Calculated properties

Q: What does DD-PBE0 give for oxygen vacancy, low-density amorphous InGaZnO4, 5.53 g/cc (168-atom sample no. 7) (remark: a learned potential made the glass; not checked against measurements; corrected for the glass's own relaxation)?
A: The transition level below conduction band (+2/0, between each charge's most stable site) is 0.41 eV.

Q: What does HSE give for (O2)_i in a-GaZnO (Ga:Zn = 2:1) (at a site beside a void where it rests at charge 0 as a triplet O2 molecule, with O bonded to no metal, and O bonded to no metal) (remark: a learned potential made the glass; not checked against measurements, and a related check on crystals missed; one site in one model)?
A: The transition level below conduction band (0/-2) is 0.65 eV, the transition level below conduction band (0/-1) is 0.85 eV and the transition level below conduction band (-1/-2) is 0.45 eV.

Task: estimate the r²SCAN result for N on O's site in amorphous Ga-Zn oxide (Ga:Zn = 1:2) (at an O site originally bonded to Zn at 1.96 Å, Zn at 1.97 Å, Zn at 1.99 Å, Zn at 2.00 Å) (remark: a learned potential made the glass; not checked against measurements, and a related check on crystals missed; a single hole may be bound too weakly; one site in one model; the holes would rather be in the valence band).
Answer: transition level below conduction band (+1/0) 1.83 eV and transition level above valence band (+1/0) -0.14 eV

Q: What does DD-PBE0 give for N on O's site in amorphous In-Ga-Zn oxide (In:Ga:Zn = 1:4:1) (at an O site originally bonded to Ga at 1.82 Å, Zn at 1.96 Å, In at 2.08 Å) (remark: a learned potential made the glass; not checked against measurements, and a related check on crystals missed; one site in one model)?
A: The transition level below conduction band (+1/-1) is 1.45 eV and the transition level above valence band (+1/-1) is 2.46 eV.

Task: estimate the HSE06 (relaxed in HSE06) result for a-In-Zn-O (In:Zn = 1:1) containing an H_i defect (162-atom sample no. 7) (remark: a learned potential made the glass; not checked against measurements; the RPA puts such levels lower in energy).
Answer: transition level below conduction band (+1/-1, between each charge's most stable site, counting only the hydride at -1) -1.13 eV and transition level below conduction band (+1/-1, between each charge's most stable site) -0.91 eV

Task: estimate the DD-PBE0 result for N on O's site in amorphous In-Ga-Zn oxide (In:Ga:Zn = 5:1:3) (mean over sites) (remark: a learned potential made the glass; not checked against measurements, and a related check on crystals missed).
Answer: transition level below conduction band (+1/-1) 0.87 eV and transition level above valence band (+1/-1) 1.98 eV

Task: estimate the r²SCAN result for amorphous Ga2O3 containing one interstitial O2 molecule (at a site beside a void where it rests at charge 0 as a triplet O2 molecule, with O bonded to no metal, and O bonded to no metal) (remark: a learned potential made the glass; not checked against measurements, and a related check on crystals missed; one site in one model).
Answer: transition level below conduction band (0/-2) 0.65 eV, transition level below conduction band (0/-1) 0.82 eV and transition level below conduction band (-1/-2) 0.49 eV

Q: What does HISS give for a-Ga-Zn-O (Ga:Zn = 5:1) containing an O_i defect (at a site where it rests at charge 0 as a peroxide ion, with O bonded to Ga at 2.06 Å, Ga at 2.07 Å, and O bonded to Ga at 1.93 Å, Ga at 2.06 Å) (remark: a learned potential made the glass; not checked against measurements, and a related check on crystals missed; one site in one model)?
A: The transition level below conduction band (0/-2) is 2.09 eV and the transition level above valence band (0/-2) is 2.21 eV.